Compound, Symmetry, Case, Functional, Result
AgGa5, I4/mcm, -, PET-OMat-S (machine-learned potential), single-crystal elastic constant C11 64.61 GPa; single-crystal elastic constant C12 34.69 GPa; single-crystal elastic constant C13 43.56 GPa; single-crystal elastic constant C33 82.78 GPa; single-crystal elastic constant C44 -11.95 GPa
YPd5Al2, "I4/mmm, No. 139", -, r2SCAN, E_form -0.97 eV per atom
sulfur trioxide, "P2_1/c, No. 14", under biaxial strain of +1% in the (001) plane, rev-vdW-DF2, calculated minimum direct energy gap 5.098 eV
Zr2TiVS8, P-3m1, at 2 GPa, PBEsol+DMFT, largest long-lived d-shell local moment in the paramagnetic state 0.918 μ_B; maximum instantaneous local moment of a d shell 1.914 μ_B; quasiparticle mass enhancement 1/Z 1.805
BaSr3Zr4O12, "P-42m, No. 111", under biaxial strain of +1% in the (001) plane, GLLB-SC, calculated minimum direct energy gap 6.596 eV
Zr3Co2Ga3, P-62m, +6.75% shear strain between [1-100] and [0001], r2SCAN, N(E) within ~0.2 eV of EF 0.529 states/eV per atom; strain energy 21.71 meV per atom; shear stress component 6.086 GPa
Mg4HgO5, "C2/m, No. 12", -, SevenNet-0 (machine-learned potential), lowest optical-branch frequency at the BZ center (negative for an imaginary mode) 92.73 cm⁻¹
Sb3AsP12, "R3m, No. 160", -, r²SCAN+rVV10, lattice parameter along the a axis 7.130 Å; c-axis lattice parameter 23.47 Å; ρ 3.914 g cm⁻³; average nearest-neighbor distance ⟨dNN⟩ 2.384 Å